Calculated properties

CaPdNiP2 (space group I-4m2), +3.6% uniaxial strain along [001] by LDA => mean density of states in a window of roughly ±0.2 eV centred on E$_F$ 0.489 states/eV per atom
Cu$_4$S$_3$O (space group I$\bar{4}$2m), at 7.5 GPa by GGA-PBEsol (remark: without LO-TO splitting) => maximum zone-center phonon frequency (no LO-TO splitting) 454 cm-1
CaZn2Ga2 (space group Fmmm) by GGA-PBEsol => atomic volume 18.4 Å3/atom
Be$_2$ZnHgSe$_4$ (space group I$\bar{4}$) by mTASK => calculated E$_g$ (direct) 2.722 eV